First-principles data

We ran derived from the RPA on the spins' coupling (on r2SCAN+U's orbitals) on Mo2O3 [Pbcn] and found that its energy gain of the best antiparallel spin arrangement over parallel alignment in the random phase approximation is 233 meV per magnetic atom.